HSE gives CrCo2B4 (Immm) a calculated E_g of 0.0 eV.
SG4 predicts that RbVN2 (Fd-3m) has an electron band mass of 0.21 m_0.
r2SCAN+rVV10 gives Ge2SbTe2Se (Pm) a cell parameter a of 8.508 Å, a unit cell dimension b of 3.890 Å, a length of lattice vector c of 10.40 Å, a ρ of 5.802 g/cm3, a ⟨d_NN⟩ of 2.661 Å and a ∠(a, c) of the conventional cell of 90.13 °.
HSE06+D3(BJ) gives GeS2 (germanium disulfide) (Pa-3) (remark: doubtful: it includes the strain energy of another functional's geometry) an energy difference ΔE with respect to the P3121 phase of 333.1 meV per atom.
r2SCAN+D3(BJ) gives ZrMo2Se8 (P-3m1) a ρ of 4.845 g/cm3, a ⟨d_NN⟩ of 2.325 Å, a cell parameter a of 7.571 Å, a length of lattice vector c of 6.318 Å and an average distance from the Se site to its first coordination shell of 2.307 Å.
HSE gives VNi (Pm-3m) a mean density of states in a window of roughly ±0.2 eV centred on E_F of 0.395 states/eV per atom, a spin polarisation in the vicinity of the Fermi level of 95.88 % and a largest on-site spin moment of 1.808 μB.
MN15-L predicts that LiNbIrAl (P-42m) has a calculated E_g of 0.0 eV.
r²SCAN predicts that Sc5AsBi4 (Immm) has a calculated E_g of 0.0 eV.
r2SCAN+D3(BJ) predicts that Al6Te7Se (Pm) (at 1.5 GPa) has a cell parameter a of 6.910 Å, a unit cell dimension b of 3.930 Å, a length of lattice vector c of 13.23 Å, a ρ of 5.328 g/cm3, a ⟨d_NN⟩ of 2.661 Å and a distance from aluminum to the closest atom in its first coordination shell of 2.542 Å.
r²SCAN predicts that V6RhGa (Pm-3) has a cell parameter a of 4.752 Å, a ρ of 7.403 g/cm3, a ⟨d_NN⟩ of 2.427 Å, a distance from gallium to the closest atom in its first coordination shell of 2.662 Å and a distance from Ga to its farthest first-shell neighbor of 2.662 Å.
vdW-DF-C09 gives Ca8Co (Fm-3m) ([110] axis strained uniaxially by -1.5%) (remark: doubtful) a mean density of states in a window of roughly ±0.2 eV centred on E_F of 0.682 states/eV per atom.
r²SCAN predicts that wurtzite-derived β-copper gallium oxide has a median optical transition energy E_med of 4.425 eV.
WC gives CsY2TlS4 (P-6m2) a directionally averaged hole effective mass (harmonic mean) of 0.630 m_0.
BLYP predicts that Ba2RuCoO6 (Fm-3m) (remark: doubtful: it includes the strain energy of another functional's geometry) has a ΔE_f of -1.8 eV atom⁻¹.
GGA-PBEsol gives AuSb3O6 (P2/m) a calculated E_g of 0.3 eV.
HSE gives Ba5Ga5Sn (P-6m2) (+1.2% biaxial strain parallel to (0001)) a calculated E_g of 0.0 eV.
r²SCAN gives MnRh2Pb4 (P4/mmm) (remark: not the ground state) a net magnetic moment μ of 0.0 μB/atom.
MACE-MPA-0 (machine-learned potential) predicts that GaBAs2 (P-4m2) has an elastic tensor component C44 of 48.19 GPa, a polycrystalline Poisson's ratio ν (Hill average) of 0.285, a Vickers hardness (empirical model) of 6.048 GPa, a speed of sound (longitudinal, polycrystalline) of 5.078 km/s, a S-wave velocity of the polycrystalline material of 2.786 km/s and a Debye temperature derived from elastic moduli of 349.4 K.
rVV10 gives C14H24Pb2 (C2/m) (remark: doubtful) a directionally averaged hole effective mass (harmonic mean) of 3.442 m_0.
optB88-vdW gives Ti2SnPtTe8 (P2/m) a mean density of states in a window of roughly ±0.4 eV centred on E_F of 0.578 states/eV per atom.
GGA-PBEsol gives LaMnNP (P4/nmm) an orbital magnetic moment μ_L of the most magnetic species of 0.012 μB, a polycrystalline Poisson's ratio ν (Hill average) of 0.284, a speed of sound (longitudinal, polycrystalline) of 6.436 km/s, a S-wave velocity of the polycrystalline material of 3.535 km/s and a Debye temperature derived from elastic moduli of 481.2 K.
r2SCAN+rVV10 predicts that Pb5ZnSTe5 (P3m1) has a calculated E_g (direct) of 1.103 eV.
GGA-PBEsol predicts that RbAgSiH6 (P312) has a ρ of 3.108 g/cm3, a ⟨d_NN⟩ of 1.795 Å, a cell parameter a of 4.931 Å, a length of lattice vector c of 5.770 Å and an average distance from the H site to its first coordination shell of 1.637 Å.
HSE predicts that Sr2AuAl (Amm2) has a mean density of states in a window of roughly ±0.2 eV centred on E_F of 0.599 states/eV per atom, an average v_F of 5.019 10⁵ m/s, a Hill shear modulus of 13.04 GPa, a modulus of elasticity (Hill average) of 34.44 GPa, a polycrystalline Poisson's ratio ν (Hill average) of 0.321 and a speed of sound (longitudinal, polycrystalline) of 3.106 km/s.